First-principles data

compound	symmetry	system	functional	remark	computed Eg(surface) [eV]
(101)-oriented In2TeSe4 surface	I4/m	Se-terminated, with In beneath	r2SCAN+rVV10	-	1.49
(110)-oriented GaMg2PN4 surface	Pmn2_1	Ga-terminated, with N beneath	r²SCAN	-	2.66
(010)-oriented LaP3O9 surface	C222_1	terminated by 2 O, with 2 P beneath	r²SCAN	-	4.16
(110)-oriented Cu2Ba2O5 surface	Pna2_1	terminated by O (out of BaO), with Cu, Ba, a half-occupied layer of O, Ba (out of BaO) and BaO beneath	r²SCAN	-	0.37
Ca2Fe3O8	P-1	(010) surface, ending in O over O and Fe	r2SCAN+U	-	1.00
(001)-oriented CuYCaTe3 surface	P2_1/m	terminated by 2 Te, with Y beneath	r2SCAN+rVV10	-	0.58
(01-12)-oriented NaN3 surface	R-3m	N-terminated, with NaN beneath	r²SCAN	-	4.48
(210)-oriented tetragonal perovskite SnTiO3 surface	-	terminated by a half-occupied layer of SnO, with TiO2 beneath	r²SCAN	-	1.25
(010)-oriented orthorhombic MgB12C2 surface	-	terminated by a half-occupied layer of Mg, with BC beneath	r²SCAN	-	0.00
(010)-oriented Ta2SrO6 surface	C2/m	Ta2SrO6-terminated, with Ta2SrO6 beneath	r²SCAN	-	4.22
(10-11)-oriented Tl2Cs3Cl9 surface	R-3c	terminated by Cl (out of CsCl3), with CsCl2 (out of CsCl3) and Tl beneath	r2SCAN+rVV10	-	2.57
BaYCuTe3	Cmcm	(001) surface, ending in half a plane of BaCuTe over Te	r2SCAN+rVV10	-	0.58
NaHoGeO4	Pnma	(101) surface, ending in half a plane of Na over 3 O	r²SCAN	4f levels left out	3.55
Ba3PN	P63/mmc	(0001) surface, ending in half a plane of N over Ba3P	r2SCAN+rVV10	-	1.06
Sn2H3CPO3Cl2	P-1	(001) surface, ending in Cl over Sn	r2SCAN+rVV10	-	3.74
BaS3	P21212	(001) surface, ending in S over S and BaS	r2SCAN+rVV10	-	0.61
crednerite (MnCuO2)	-	(31-1) surface, MnCuO2-terminated, with MnCuO2 beneath	r2SCAN+U	-	0.38
(001)-oriented CaN6 surface	Fddd	terminated by a half-occupied layer of N, with Ca beneath	r²SCAN	-	3.20
(10-14)-oriented Sb2SeS2 surface	R-3m	Sb-terminated, with S beneath	r2SCAN+rVV10	-	0.44
(01-12)-oriented TaLiF6 surface	R-3	F-terminated, with 2 F beneath	r²SCAN	-	6.94
(100)-oriented Ag2GeSeS2 surface	Cmc2_1	Ag-terminated, with S beneath	r²SCAN	-	0.80
rock-salt MgS	Fm-3m	(210) surface, ending in MgS over MgS	r²SCAN	-	3.46
(011)-oriented ThSe2 surface	Pnma	Se-terminated, with Se and Th beneath	r2SCAN+rVV10	-	0.92
(11-20)-oriented OsCa3LiO6 surface	R-3c	Ca2O2-terminated, with Ca beneath	r²SCAN	-	1.47
(010)-oriented InMgAgSe3 surface	Cm	InMgAgSe3-terminated, with InMgAgSe3 beneath	r2SCAN+rVV10	-	0.66
(120)-oriented wurtzite-stannite CdCu2GeS4 surface	Pmn2_1	Ge-terminated, with CuS beneath	r²SCAN	-	0.65
(001)-oriented MoMnTeO6 surface	P2_12_12	terminated by 2 O, with Mo beneath	r2SCAN+U+rVV10	-	2.38
(100)-oriented BaCaVO9P2 surface	P2_1/c	terminated by a half-occupied layer of O, with a half-occupied layer of O and O beneath	r2SCAN+U	-	2.30